{"compound": "Ba2V3O9", "space_group": "No. 4", "system": "Br at the vanadium position (Br(V)) (site 2 of 3), on 1 of 6 sublattice sites", "method": "r2SCAN+D3(BJ)-ATM", "net spin moment of the cell [μB]": 2, "largest spin moment on one atom [μB]": 0.837}
{"compound": "(100) MoPd7 surface", "space_group": "No. 139", "system": "film thickness 3.9 Å", "method": "DFT (PBEsol)", "work function [eV]": 5.0}
{"compound": "Mg3RuPd2Ge3", "space_group": "No. 189", "method": "DFT (PBEsol)", "volume [Å³/atom]": 16}
{"compound": "CuZnP2O7", "space_group": "No. 5", "system": "N at the O position (N(O)) (site 1 of 4), on 1 of 28 sublattice sites", "method": "PBEsol+DMFT", "largest lasting moment of a d shell in the paramagnet [μB]": 0.968, "largest instantaneous moment of a d shell [μB]": 0.987}
{"compound": "Ni10PbSiAs2", "space_group": "No. 139", "method": "r2SCAN+rVV10", "formation energy [eV/atom]": -0.2}
{"compound": "MnCo2Ge", "space_group": "Fm-3m", "system": "Cr substituting for Mn, 12.5% Cr", "method": "DFT (PBEsol)", "density of states within about 0.4 eV of the Fermi level [states/eV per atom]": 0.449, "spin polarisation near the Fermi level [%]": 63.29, "net spin moment of the cell [μB]": 39, "largest spin moment on one atom [μB]": 2.996}
{"compound": "(110) ordered Hf0.5Ti0.5Si2 surface", "space_group": "No. 22", "system": "film thickness 4.2 Å", "method": "PET-OMAD-S (machine-learned potential)", "surface energy [J/m2]": 2.1}
{"compound": "(110) GaGe2Bi surface", "space_group": "No. 122", "system": "film thickness 8.5 Å", "method": "WC", "remark": "doubtful: it includes the strain energy of another functional's geometry", "surface energy [J/m2]": 0.7}
{"compound": "Zr3AlC2 MAX phase", "space_group": "P63/mmc", "system": "In substituting for Al, 1 in 6", "method": "DFT (r2SCAN)", "density of states within about 0.4 eV of the Fermi level [states/eV per atom]": 0.267}
{"compound": "Pt4Pd5Zn4", "space_group": "No. 87", "method": "HISS", "density of states within about 0.4 eV of the Fermi level [states/eV per atom]": 0.393}
{"compound": "Co5Pt6Ni", "space_group": "No. 71", "system": "neutral Pt vacancy (V(Pt)) (next to 7 Co, 1 Ni and 4 Pt), 36-atom supercell", "method": "DFT (r2SCAN)", "remark": "doubtful", "net spin moment of the cell [μB]": 40.86}
{"compound": "1T-NbSe2", "space_group": "P-3m1", "method": "r2SCAN+D3(BJ)", "lattice constant a [Å]": 3.482, "lattice constant c [Å]": 6.253, "density [g/cm³]": 6.343, "mean distance to the nearest neighbour [Å]": 2.599, "mean distance from Nb to its 6 nearest neighbours [Å]": 2.599, "expt.": "a = 3.53, c = 6.29 Å (CdI2 type, listed with 1050 C); NbSe2 (hexagonal, P63/mmc): density = 6.3 g/cm³ (298 K)"}
{"compound": "TaPd3", "system": "(10-10) film, ~14 Å thick ({10-10} of the parent hexagonal lattice), outermost Pd replaced by Au", "method": "WC", "density of states within about 0.2 eV of the Fermi level [states/eV per atom]": 0.625}
{"compound": "Ba3Ti4O9", "space_group": "No. 166", "system": "Na at the Ba position (Na(Ba)) (12-fold site), on 1 of 6 sublattice sites", "method": "DFT (r2SCAN)", "lattice constant a [Å]": 5.610, "lattice constant c [Å]": 22.92, "mean distance from the doped site to its 12 nearest neighbours [Å]": 2.937, "change in volume per atom [%]": -1.467}
{"compound": "(11-20) Ti3AsSe3 surface", "space_group": "No. 176", "system": "film thickness 9.8 Å", "method": "DFT (r2SCAN)", "surface energy [J/m2]": 1.0}
{"compound": "(110) Ba2Pt3 surface", "space_group": "No. 64", "system": "film thickness 4.9 Å", "method": "DFT (PBEsol)", "surface energy [J/m2]": 1.0}